Simulation summary

We ran r²SCAN on LaScOs (P4/nmm) and found that its cell volume per atom is 23.4 Å³ per atom.